PBEsol+DMFT predicts that cobalt disilicide (No. 140) has a largest persistent d-electron local moment in the paramagnet of 0.055 Bohr magnetons, a maximum equal-time d-shell moment of 1.321 Bohr magnetons and an effective mass enhancement of 1.152.
PBEsol+DMFT gives a 2D sheet of Ni2SnTe2 a largest persistent d-electron local moment in the paramagnet of 0.056 Bohr magnetons, a maximum equal-time d-shell moment of 0.977 Bohr magnetons and an effective mass enhancement of 1.177.
PBEsol+DMFT gives MnFeW2P4 (No. 164) (superlattice with a 1 + 1 repeat) a largest persistent d-electron local moment in the paramagnet of 1.421 Bohr magnetons, a maximum equal-time d-shell moment of 2.292 Bohr magnetons and an effective mass enhancement of 2.475.
PBEsol+DMFT gives Fe2CoNi4W (No. 123) (superlattice with a 1 + 1 repeat) a largest persistent d-electron local moment in the paramagnet of 2.154 Bohr magnetons and a maximum equal-time d-shell moment of 2.533 Bohr magnetons.
PBEsol+DMFT predicts that CrW3 (Immm) has a largest persistent d-electron local moment in the paramagnet of 0.122 Bohr magnetons, a maximum equal-time d-shell moment of 1.874 Bohr magnetons and an effective mass enhancement of 1.105.
PBEsol+DMFT gives Ca4NiCo3 (No. 25) a largest persistent d-electron local moment in the paramagnet of 0.742 Bohr magnetons, a maximum equal-time d-shell moment of 1.464 Bohr magnetons and an effective mass enhancement of 2.224.
PBEsol+DMFT predicts that WCo (No. 51) has a largest persistent d-electron local moment in the paramagnet of 0.153 Bohr magnetons, a maximum equal-time d-shell moment of 1.466 Bohr magnetons and an effective mass enhancement of 1.236.
PBEsol+DMFT predicts that Mn2Mo2Fe (No. 85) (superlattice with a 2 + 2 repeat) has a largest persistent d-electron local moment in the paramagnet of 1.564 Bohr magnetons, a maximum equal-time d-shell moment of 2.478 Bohr magnetons and an effective mass enhancement of 3.230.
PBEsol+DMFT predicts that beta-Ti3Au has a largest persistent d-electron local moment in the paramagnet of 0.200 Bohr magnetons, a maximum equal-time d-shell moment of 1.667 Bohr magnetons and an effective mass enhancement of 1.224.
PBEsol+DMFT gives Co4CuAg (No. 123) (superlattice with a 1 + 1 repeat) a largest persistent d-electron local moment in the paramagnet of 1.032 Bohr magnetons, a maximum equal-time d-shell moment of 1.674 Bohr magnetons and an effective mass enhancement of 2.868.
PBEsol+DMFT predicts that Mn2CoNiSi2 (No. 26) (superlattice with a 1 + 1 repeat) has a largest persistent d-electron local moment in the paramagnet of 2.494 Bohr magnetons and a maximum equal-time d-shell moment of 2.919 Bohr magnetons.
PBEsol+DMFT predicts that MnCoPtAl (No. 216) has a largest persistent d-electron local moment in the paramagnet of 3.648 Bohr magnetons and a maximum equal-time d-shell moment of 3.788 Bohr magnetons.
PBEsol+DMFT gives Zr4RhCu (No. 65) a largest persistent d-electron local moment in the paramagnet of 0.069 Bohr magnetons, a maximum equal-time d-shell moment of 1.222 Bohr magnetons and an effective mass enhancement of 1.021.
PBEsol+DMFT gives TaTi (No. 187) (superlattice with a 1 + 1 repeat) a largest persistent d-electron local moment in the paramagnet of 0.189 Bohr magnetons, a maximum equal-time d-shell moment of 1.638 Bohr magnetons and an effective mass enhancement of 1.128.
PBEsol+DMFT gives LiLuPdGe (No. 216) a largest persistent d-electron local moment in the paramagnet of 0.013 Bohr magnetons and a maximum equal-time d-shell moment of 0.775 Bohr magnetons.
PBEsol+DMFT gives HfNbMn2 (No. 123) a largest persistent d-electron local moment in the paramagnet of 0.331 Bohr magnetons, a maximum equal-time d-shell moment of 1.892 Bohr magnetons and an effective mass enhancement of 1.393.
PBEsol+DMFT gives VMoWSi3C6 (No. 156) (superlattice with a 1 + 1 repeat) a largest persistent d-electron local moment in the paramagnet of 0.166 Bohr magnetons, a maximum equal-time d-shell moment of 1.744 Bohr magnetons and an effective mass enhancement of 1.098.
PBEsol+DMFT predicts that VSiO2 (No. 166) has a largest persistent d-electron local moment in the paramagnet of 0.778 Bohr magnetons, a maximum equal-time d-shell moment of 1.880 Bohr magnetons and an effective mass enhancement of 1.959.
PBEsol+DMFT gives ZrTiCo4 (No. 216) a largest persistent d-electron local moment in the paramagnet of 0.227 Bohr magnetons, a maximum equal-time d-shell moment of 1.634 Bohr magnetons and an effective mass enhancement of 1.394.
PBEsol+DMFT gives Mn2FeGa (P4/mmm) a largest persistent d-electron local moment in the paramagnet of 2.082 Bohr magnetons and a maximum equal-time d-shell moment of 2.735 Bohr magnetons.
PBEsol+DMFT predicts that Cr3Si-type Nb3Si has a largest persistent d-electron local moment in the paramagnet of 0.138 Bohr magnetons, a maximum equal-time d-shell moment of 1.726 Bohr magnetons and an effective mass enhancement of 1.114.
PBEsol+DMFT predicts that WMoAsPBr2 (No. 156) (superlattice with a 2 + 2 repeat) has a largest persistent d-electron local moment in the paramagnet of 0.054 Bohr magnetons, a maximum equal-time d-shell moment of 1.720 Bohr magnetons and an effective mass enhancement of 1.054.
PBEsol+DMFT predicts that Na2RhSbSe4 (No. 10) (superlattice with a 1 + 1 repeat) has a largest persistent d-electron local moment in the paramagnet of 0.043 Bohr magnetons, a maximum equal-time d-shell moment of 1.163 Bohr magnetons and an effective mass enhancement of 1.045.
PBEsol+DMFT gives Ti4Sn2CP (No. 164) (superlattice with a 1 + 1 repeat) a largest persistent d-electron local moment in the paramagnet of 0.117 Bohr magnetons, a maximum equal-time d-shell moment of 1.637 Bohr magnetons and an effective mass enhancement of 1.145.